Calculated properties

[r2SCAN meta-GGA] CaCu6Si2 (P4/mmm), Pb substituting for Si, 1 in 8: average DOS within approximately ±0.4 eV of the Fermi level = 0.281 states/eV per atom
[r2SCAN meta-GGA] hexagonal hafnium gold zinc carbide Hf4AuZnC2 (#187): lattice parameter a = 3.270 Å, unit cell dimension c = 14.10 Å
[HSE06 hybrid DFT] Sb6S4Te5, neutral Te_S (site 1 of 4) in a sheet, 30-atom cell (remark: doubtful): VBM depth below vacuum = 5.20 eV
[r2SCAN meta-GGA] monoclinic yttrium germanide YGe (#15), neutral Ge_Y, 32-atom cell: average DOS within approximately ±0.4 eV of the Fermi level = 0.506 states/eV per atom